Simulation summary

With transition-state theory on optB88-vdW//r2SCAN+rVV10 (no better than guessing on published processes), we obtain for the initial uptake of bis(ethylcyclopentadienyl)ruthenium after the inhibitor acetic acid (100 Pa; a layer with a one-molecule gap in each cell wherever it stays, which leaves SiOCH with none) on wurtzite CoO(0001) with 5.7 bridging OH per nm² (a model of cobalt's native oxide) versus methylated amorphous SiO2 (a model of SiOCH), with 2.8 Si-CH3 and 1.4 OH per nm² (precursor at 10 Pa) (remark: r2SCAN+rVV10 missed its lab check on sticking probabilities; first steps on ideal surfaces, not a film's selectivity; one patch of a glass that a learned potential made; the limits are for a further step that takes 1 s or no time; the slab may have a lower form; this approach missed its lab check on selectivity; this method nearly closes the oxide's gap; uptake on SiOCH may be too high; uptake on oxidised Co may be too low) a lower limit of log10 of the uptake rate on oxidised Co over that on SiOCH (150 °C) of -6.3 and a upper limit of log10 of the uptake rate on oxidised Co over that on SiOCH (150 °C) of -2.6.